Simulation summary

GGA-PBEsol predicts that the (010) surface plane of Li3SbNi2O6 in #12 (4.5 Å thick film) has a vacuum work function of 4.7 eV.